Calculated properties

Task: estimate the r2SCAN+rVV10 result for tetragonal Cs2TlCa2Cl7 [I4/mmm, no. 139].
Answer: nearest-neighbour bond length d(Ca–Cl) 2.66 angstrom, nearest-neighbour bond length d(Cs–Cl) 3.41 angstrom and nearest-neighbour bond length d(Tl–Cl) 3.67 angstrom

Task: estimate the r2SCAN+U+rVV10 result for monoclinic KTi2Br7 [P2_1/m, no. 11].
Answer: nearest-neighbour bond length d(Ti–Br) 2.43 angstrom and nearest-neighbour bond length d(K–Br) 3.52 angstrom